{"formula": "Hf6Al3C2N", "sg": "C2/m", "xc": "r2SCAN+SOC", "E_f [eV/atom]": -0.89}
{"formula": "Hf-Ir-In compound HfIr2In", "sg": "Fm-3m", "xc": "PET-OMAD-S (machine-learned potential)", "E_f [eV/atom]": -0.57}